DFT results

bare tungsten(110), inhibitor layer of hexamethyldisilazane (bound by SiMe3(NHSiMe3) → Si2C6H18N* + ½ H2), slab cell with a surface area of 1.48 nm² by rev-vdW-DF2//r2SCAN+rVV10 (remark: r2SCAN+rVV10 missed its lab check on layers' densities and losses; a molecule has in effect broken) -> reaction energy per molecule for raising the grafting density from 1.3 to 2 nm⁻² -1.15 eV
MoF6-adsorbed hydroxylated anatase TiO2 (001) surface, 4.7 terminal OH groups/nm², molecular adsorbate, areal density 0.78 nm⁻² by RPA@PBEsol//r2SCAN+rVV10 (remark: not checked against measurements; the real surface's reconstruction is left out; at best metastable, as a reacted form is lower in r2SCAN+rVV10) -> adsorption energy (negative if bound) -1.17 eV
t-HfO2 (space group P42/nmc) co-doped with 12.5% Gd and 6.25% Ti on cation sites plus 3.12% compensating V_O per O site, 0 GPa, Hf26Gd4Ti2O62 quasirandom supercell, single configuration by HSE06 on r2SCAN+rVV10 geometries (remark: not checked against measurements; the tetragonal cell is distorted, and is tetragonal only on average; nearer to cubic than to tetragonal; 4f levels left out) -> calculated energy gap (counting any defect levels) 4.71 eV
Ti at the Σ3 symmetric tilt boundary with (111) boundary plane and [1-10] tilt axis in fcc Ir, solute in place of a boundary-plane Ir atom, 1 per 0.77 nm² by r2SCAN meta-GGA (remark: this method missed its lab check) -> energy change on moving the solute from a substitutional site in bulk Ir to the segregation site -0.09 eV
solid Zr(C13H15)(C7H7) (C13H15 has SMILES CC(C)(C)[c-]1ccc2ccccc21, C7H7 has SMILES C1=CC=C[CH-]C=C1), molecular crystal in the P21/c structure, primitive cell of 4 formula units by rev-vdW-DF2 -> mean Zr-C bond length 2.418 Å, closest intermolecular C···H contact 2.63 Å, intermolecular d_min(H···H) 2.17 Å, intermolecular d_min(C···C) 3.39 Å
a-Al2O3, one Kr atom, most stable site in a single supercell, center 2.33 Å from the nearest unperturbed host atom, shortest guest–host distance d(Kr–Al) = 2.75 Å, static by r2SCAN+rVV10 (remark: a learned potential made the glass) -> highest harmonic vibrational wavenumber of the guest in the rigid glass 160 cm-1, harmonic vibrational frequency of the guest's 2nd highest mode with the glass atoms frozen 140 cm-1, 3rd highest harmonic normal-mode frequency of the gas species with the glass network fixed 100 cm-1
monoclinic HfO2 (P21/c), As on O's site, threefold O site, charge -1, As relaxed off the site, no free-carrier scattering, 1e20 defects/cm³, averaged over directions by HSE06 (partly with r2SCAN force constants) + T-matrix and Boltzmann transport (remark: the same calculation in r2SCAN missed its lab check on dopants that give free carriers; the defect's scattering is probably a little low; the host's anharmonic force constants fit less well than usual) -> lattice contribution to thermal conductivity at 300 K including boundary scattering with Lb = 20 nm 4.30 W/m-K, lattice contribution to thermal conductivity at 300 K including boundary scattering with Lb = 100 nm 6.11 W/m-K, lattice contribution to thermal conductivity at 300 K including boundary scattering with Lb = 1000 nm 8.27 W/m-K
otherwise bare AlN(10-10), reaction NH3(g) + H* → NH2* + H2(g) (exchange with a surface group; the molecule's H atom bonds to the surface group's H atom, and the rest of the molecule stays on the surface) at a surface Al atom, lateral cell area of 1.23 nm² by rev-vdW-DF2//r2SCAN+rVV10 (remark: not checked against measurements; a higher saddle may lie on the way; the barrier may be largely the molecule's release from another site; the saddle covers only a later part of the step; the saddle may be that of another motion) -> Ea from the adsorbed state 1.01 eV, ETS relative to separated reactants -0.94 eV, reverse barrier from the adsorbed products 0.04 eV, ΔE‡_overall, largest rise from any state to a subsequent one, desorption step included 1.19 eV
amorphous In-Zn-O with In:Zn = 1:1, O atom (bonded to 4 In; 3.22 Å from the defect) at interstitial H (charge -1; as H on metal; nearest metals Zn at 1.6 Å, In at 1.9 Å, Zn at 2.4 Å, Zn at 2.7 Å and In at 2.8 Å) by r2SCAN meta-GGA (remark: not checked against measurements; a learned potential made the glass; usually not the lowest form at this charge; without the cell's charged background, about 0.2 eV higher per unit of positive charge; with the core hole its sign may differ) -> O 1s binding energy shift in the initial-state approximation, relative to the O mean in the pristine film 0.34 eV, O 1s BE shift (initial state only, same atom, defective minus pristine) -0.20 eV
one Rh atom on free-standing monolayer h-BN with a single B vacancy, at 6% biaxial tension by RPBE on r2SCAN+rVV10 geometries (remark: not checked against measurements; leaving the opening costs more) -> cross-layer diffusion barrier starting at the landing site 1.21 eV
wurtzite ZnO with Be on 50% of the cation sites, stress-free, one quasi-random Zn24Be24O48 cell by HSE06 on r2SCAN+rVV10 geometries (remark: this method missed its lab check) -> calculated energy gap (counting any defect levels) 4.37 eV
gaseous Hf(SH)2, name: bis(sulfanyl)hafnium by PBE0-D3(BJ)//ωB97X-D3(BJ) -> Eel(S = 1) − Eel(S = 0) 0.28 eV
clean (0001) surface of ruthenium, Mo atom (in MoO2; bonded to 2 O, and to 2 Ru of the surface) of the adsorbed product of the step MoO2Cl* → MoO2* + Cl* (earlier: MoO2Cl2 dissociates at its bond to Cl), surface concentration Γ = 0.99 nm⁻² by PBEsol ΔSCF on r2SCAN+rVV10 geometries (remark: its lab check passed, but had no case like this; its calibration, in a metal, may not carry over; the product may have lower forms; less sure for a transition metal in a compound) -> Mo 3d5/2 core-electron binding energy (CEBE) from EF on a scale anchored to one measured line 228.57 eV
O3 on beta-Si3N4 (0001) having 6.0 NH2/nm² plus 6.0 NH/nm², molecular adsorbate, areal density 0.67 nm⁻² by RPBE-D3//r2SCAN+rVV10 (remark: not checked against measurements; the gap nearly closes, so it's sensitive to the cell and method; at best metastable, as a reacted form is lower in r2SCAN+rVV10) -> adsorption energy (negative if bound) -0.62 eV
AlMe2Cl adsorbed on fluorinated bixbyite Y2O3(111), with 9.3 F per nm², molecular adsorbate, areal density 0.52 nm⁻² by rev-vdW-DF2//r2SCAN+rVV10 (remark: not checked against measurements; one of several forms of this termination; counts from the monomer, though the vapour can be largely dimers) -> adsorption energy (negative if bound) -2.26 eV
interstitial C at the asymmetric 40.5° grain boundary (5 -14 3)/(-5 -13 6) (Σ23) in bcc Mo, site ranked 43 of 82 from the most stable by a learned potential, 0.66 solute atoms per nm² by r2SCAN meta-GGA (remark: not checked against measurements) -> segregation energy relative to the most stable bulk Mo site (negative = bound) -1.21 eV